complex of Ni_W and a nearby H adatom in unsupported monolayer 2H-WS2
functional: rev-vdW-DF2
favoured charge state q for EF in the middle of the gap: 0.00 e